## Bi₂S₃ (bismuth(III) sulfide) [R-3m], temperature: 300, bands: hse06, doping: 19
r2SCAN's bands fitted to HSE06's (with spin-orbit coupling) results
HSE06+SOC band gap of the bands used (negative for band overlap): 0.70 eV

## Hf2SnN4 [Fd-3m], temperature: 300, bands: hse06, doping: 19
r2SCAN's bands fitted to HSE06's (with spin-orbit coupling) results
HSE06+SOC band gap of the bands used (negative for band overlap): 0.61 eV

## Ca2AlVO6 [P21/c], temperature: 600, bands: hse06, doping: 21
r2SCAN's bands fitted to HSE06's (with spin-orbit coupling) results
HSE06+SOC band gap of the bands used (negative for band overlap): 3.03 eV

## β-bismuth monoiodide [C2/m]
r2SCAN's bands fitted to HSE06's (with spin-orbit coupling) results
HSE06+SOC band gap of the bands used (negative for band overlap): 0.02 eV

## ordered Mg₀.₅Hg₀.₅O [R-3m], temperature: 300, bands: hse06, doping: 19
r2SCAN's bands fitted to HSE06's (with spin-orbit coupling) results
HSE06+SOC band gap of the bands used (negative for band overlap): 3.17 eV

## CsH (cesium hydride) [Cmcm], temperature: 600, bands: hse06, doping: 20
r2SCAN's bands fitted to HSE06's (with spin-orbit coupling) results
HSE06+SOC band gap of the bands used (negative for band overlap): 3.47 eV

## rock-salt potassium hydride, temperature: 600, bands: hse06, doping: 20
r2SCAN's bands fitted to HSE06's (with spin-orbit coupling) results
HSE06+SOC band gap of the bands used (negative for band overlap): 4.50 eV

## Au₃TaTe₄ [P-43m], temperature: 300, bands: hse06, doping: 19
r2SCAN's bands fitted to HSE06's (with spin-orbit coupling) results
HSE06+SOC band gap of the bands used (negative for band overlap): 1.68 eV

## Ba₂InTaO₆ (barium indium tantalate) [Fm-3m], temperature: 600, bands: hse06, doping: 21
r2SCAN's bands fitted to HSE06's (with spin-orbit coupling) results
HSE06+SOC band gap of the bands used (negative for band overlap): 5.88 eV

## Ti₃Se₂S₄ [C2/m], temperature: 600, bands: hse06, doping: 21
r2SCAN's bands fitted to HSE06's (with spin-orbit coupling) results
HSE06+SOC band gap of the bands used (negative for band overlap): 0.38 eV

## Sr₂AlVO₆ [Fm-3m], temperature: 600, bands: hse06, doping: 21
r2SCAN's bands fitted to HSE06's (with spin-orbit coupling) results
HSE06+SOC band gap of the bands used (negative for band overlap): 2.57 eV